Formula; Symmetry; Case; Method; Result; experiment
tetragonal BeO; P42/mnm, tetragonal; -; DFT-r2SCAN; "E above hull 15 meV/atom; cohesive energy (E_coh) 6.28 eV/atom; mass per unit volume 2.92 g/cm^3"; "density 2.69 g/cm³ (rutile, high-temperature form, above about 2050 C); BeO (P63mc): cohesive energy 1170 kJ/mol (enthalpy of atomization)"
rhombohedral CdHgSeTe; R3m, rhombohedral; Li_Cd center; DFT-HSE06; "(0/−) thermodynamic transition level above the valence band edge 0.03 eV; (0/−) thermodynamic transition level below the conduction band edge 0.38 eV"; -
monoclinic AgHfO5P; C2/c, monoclinic; (110)-oriented surface, terminated by Ag (out of AgP) over O, P (out of AgP) and O, from the bulk band edges; DFT-HSE06; CBM depth below vacuum 2.5 eV; -
high-temperature clinoenstatite (MgO3Si); -; Mg_Si center, in the growth that favours it most; r²SCAN with HSE06 band edges; ΔHf (EF = E_VBM + Eg/2) 3.02 eV; -